First-principles data

Formula; Symmetry; Functional; Remark; Result
Re3FeB4; P-6m2, hexagonal; r2SCAN; -; formation enthalpy -0.25 eV atom⁻¹
MnGaSi; I4/mmm; r2SCAN; -; formation enthalpy -0.16 eV atom⁻¹
AlTiSe3; P21/m, monoclinic; HSE06+D3; the magnetic order is undecided; "maximum local moment m_max 0.83 Bohr magnetons; magnetisation μ0M 0.11 T; energetic preference for ferromagnetism over the lowest-lying alternative ordering 0.0 meV per magnetic atom"
Sc2Ge; P-62m, hexagonal; r2SCAN; -; atomic volume 20.8 A^3/atom
Ni4Nb2O9; Pbcn, orthorhombic; r2SCAN+U; -; "volumetric mass density 5.90 g/cm3; ΔE vs. competing phases 12 meV/atom"
K4Mg2OsTaO6F6; P4/mmm; r2SCAN; -; "volumetric mass density 5.24 g/cm3; ΔE vs. competing phases 20 meV/atom; cohesive energy per atom 5.13 eV atom⁻¹"
ordered Mg0.5Zn0.5Te(100) surface; Pna21, orthorhombic; r2SCAN; -; surface energy 0.31 J/m²
RhSiSe3Cl; P3m1, trigonal; r2SCAN+rVV10; -; "volumetric mass density 5.24 g/cm3; ΔE vs. competing phases 160 meV/atom; cohesive energy per atom 3.92 eV atom⁻¹"
Ni12Ga7GeAs4; P-6m2, hexagonal; r2SCAN; -; bulk modulus K 148 GPa
iron(II) molybdate; I41md, tetragonal; HSE06; -; computed VBM–CBM gap 1.62 eV
TaMnAl; Cmcm; r2SCAN; -; "volumetric mass density 9.71 g/cm3; ΔE vs. competing phases -35 meV/atom; cohesive energy per atom 5.23 eV atom⁻¹; electronic density of states at the Fermi level N(EF) 0.33 per eV per atom"
molybdenum tetraboride; P63/mmc, hexagonal; r2SCAN; -; formation enthalpy -0.26 eV atom⁻¹
B2As; C2/m; diffusion Monte Carlo on cohesion (with LDA's fixed nodes, against r2SCAN+rVV10); -; DMC correction to E_coh -0.21 eV atom⁻¹
VCo3Be2; Cmcm; r2SCAN; -; total magnetic moment per atom 0.00 μB per atom
LaCoGe; P4/nmm, tetragonal; r2SCAN; -; "maximum local moment m_max 1.48 Bohr magnetons; magnetisation μ0M 0.00 T; abs((N_↑ − N_↓)/(N_↑ + N_↓)) at EF 0.00 %; energetic preference for ferromagnetism over the lowest-lying alternative ordering -33.4 meV per magnetic atom"
kravtsovite (PdAg2S); -; r2SCAN+rVV10; -; "volumetric mass density 8.65 g/cm3; ΔE vs. competing phases 43 meV/atom; cohesive energy per atom 3.64 eV atom⁻¹; electronic density of states at the Fermi level N(EF) 0.11 per eV per atom"